{"compound": "cyclic adsorbate cyclo[C(CH₃)(O)CHCCHCH] on a Rh(100) slab", "method": "rev-vdW-DF2", "shortest bond from adsorbate O to surface Rh [Å]": 2.09, "shortest bond from adsorbate C to surface Rh [Å]": 2.05, "longest C-C bond length within the adsorbate [Å]": 1.55, "C-O bond length within the adsorbate [Å]": 1.48}